At the DFT (r2SCAN) level, the (112̄6) face of dolomite-type CaSn(BO₃)₂ shows a surface energy of 1.01 J/m2.
According to DFT (r2SCAN), the (11-23) surface of Ca4Te3S (space group R3m) has a surface energy of 0.39 J/m2.